Computed values

Compound & Case & Theory & Remark & Selenium binding energy (positive when bound, relative to the free atom) for a charge-conserving reaction at q = 0 [eV] & E_bind of Se (isolated-atom reference, positive = stable against loss of the atom), EF at the amorphous InGaZnO4 CBM [eV] \\
\hline
V_O with added Se near the a-Al2O3/a-InGaZnO4 interface & d_int = 0.2 Å (in a-InGaZnO4, from interface #1) & HISS & one site in one model; not checked against measurements & 2.26 & 2.26 \\